Simulation summary

CuBr-V, ion: Cu, by: vacancy by the learned potential PET-MAD (on structures that it relaxed and DFT didn't) → Cu vacancy migration barrier from a machine-learned potential 0.14 eV, MLIP migration energy for three-dimensional vacancy-mediated Cu diffusion 0.14 eV